## Fe6NiGa2 [Immm]
r2SCAN results
Ni local moment: 0.91 Bohr magnetons
Ga local moment: -0.10 Bohr magnetons